Simulation summary

| Crystal | Space group | System | Method | Energy at which optical absorption first reaches 10 per micrometre [eV] | Optical reflectivity at a wavelength of 589 nm [%] | Refractive index at a wavelength of 589 nm | k at 589 nm | Refractive index at a wavelength of 193 nm | k at 193 nm |
|---|---|---|---|---|---|---|---|---|---|
| monoclinic SnZnY2O6 | C2/m | P = 5 GPa | DD-RSH-CAM | 7.448 | 9.388 | 1.883 | 0.000 | 2.197 | 0.006 |